[r2SCAN] Ga3AlO3 (P-1): enthalpy of formation = -1.86 eV atom⁻¹
[r2SCAN] Ba3RuO5 (Pnma): V/N = 17.8 Å³/atom